Calculated properties

1. alpha-quartz SiO2 (P3_221, no. 154), germanium–fluorine complex (Ge_Si–F_O), charge -1, atom: F with 1 Si at 1.69 Å, part of the defect: DFT (r2SCAN) Bader charge of F (ground state) -0.89 e
2. monoclinic HfO2 (P21/c), F on O's site next to S on O's site, charge +1, on the O site with 3 Hf at 2.04 to 2.14 Å, atom: F with 3 Hf at 2.19 to 2.32 Å, 5 O at 2.47 to 2.71 Å and 1 S at 2.65 Å, part of the defect: DFT (r2SCAN) Bader charge of F (ground state) -0.80 e
3. bare α-Al2O3(0001), F atom (bonded to Mo; F-Mo 1.83 Å; one of 3 alike) of intact adsorbed MoF6, coverage 0.73 per nm²: r²SCAN on r²SCAN+rVV10 geometries (remark: partly dissociated, with a bond stretched by over 18%; at best metastable, as a reacted form is lower; a bond of the surface opens) Bader charge of F (ground state) -0.53 e, range of the initial-state F 1s shifts over the like atoms (highest less lowest) 0.58 eV
4. pristine p(2×2)-reconstructed Si(100) with buckled dimers, F atom (bonded to C, and to Si of the surface) of intact adsorbed CH3F, coverage = 0.85/nm2: r²SCAN on r²SCAN+rVV10 geometries (remark: less sure, as electrons probably drifted into a level that the hole pulls down) Bader charge of F (with the core hole, counting its charge) -0.03 e, adsorbate's gain of Bader electrons with the core hole (which overstates the charge transfer) 0.32
5. adsorbate-free Ru(0001), F atom (bonded to 3 Ru of the surface) of adsorbed atomic F, coverage = 0.99/nm2: r²SCAN on r²SCAN+rVV10 geometries Bader charge of F (ground state) -0.66 e, Bader charge of F (with the core hole, counting its charge) -0.05 e, adsorbate's gain of Bader electrons with the core hole (which overstates the charge transfer) 0.40